Calculated properties

Q: What does r2SCAN+rVV10 give for tetragonal YSi<sub>2</sub> (001) on BeO (10-10) (remark: this method failed a lab check: work of separation)?
A: The work of separation is 0.44 J/m².

Q: What does r2SCAN+rVV10 give for NbRuSb (110) on Ba<sub>2</sub>SnO<sub>4</sub> (001)?
A: The work of separation is 1.32 J/m², the shortest distance across is 1.83 Å and the interface dipole is 3.11 eV.

Task: estimate the r2SCAN+rVV10 result for CuScS<sub>2</sub> (11-20) on Cu<sub>2</sub>MgSiS<sub>4</sub> (110).
Answer: work of separation 0.52 J/m², shortest distance across 2.29 Å and interface dipole -0.30 eV

Task: estimate the r2SCAN+rVV10 result for PdS<sub>2</sub> (001) on MnSe (100).
Answer: work of separation 0.62 J/m², shortest distance across 2.82 Å and interface dipole -0.20 eV